Calculated properties

Formula  Symmetry  Theory  Remark  Result
Cd$_{2}$Au$_{2}$S$_{3}$  F222  r2SCAN  -  E$_{form}$ -0.43 eV/atom
Cu$_{3}$H$_{2}$Si$_{4}$CO$_{14}$  P$\bar{1}$  r2SCAN+U+rVV10  the magnetic order is undecided  net magnetic moment μ 0.04 μB/atom